First-principles data

[ωB97X-D3(BJ)] product complex of the gas-phase protolysis Ru(dmpd)2 + N2H4 → Ru(NH2NH)(dmpd) + Hdmpd, singlet; Hdmpd: 2,4-dimethyl-1,3-pentadiene, dmpd: 2,4-dimethylpentadienyl: Ru-C distance (bond that the reaction breaks) = 2.16 Å, Ru-C Mayer bond order (bond that the reaction breaks) = 2.27, H-N distance (bond that the reaction breaks) = 2.07 Å, H-N Mayer bond order (bond that the reaction breaks) = 0.00, Ru-N distance (bond that the reaction forms) = 2.10 Å, Ru-N Mayer bond order (bond that the reaction forms) = 0.85
[ωB97X-D3(BJ)] an intermediate of the gas-phase ligand exchange Ru(dmpd)2 + AlCl3 → Ru(dmpd)Cl + Al(dmpd)Cl2, singlet, with both the old and the new bonds; dmpd: 2,4-dimethylpentadienyl: Ru-C distance (bond that the reaction breaks) = 2.16 Å, Ru-C Mayer bond order (bond that the reaction breaks) = 1.76, Al-Cl distance (bond that the reaction breaks) = 2.21 Å, Al-Cl Mayer bond order (bond that the reaction breaks) = 0.77, Ru-Cl distance (bond that the reaction forms) = 2.45 Å, Ru-Cl Mayer bond order (bond that the reaction forms) = 0.55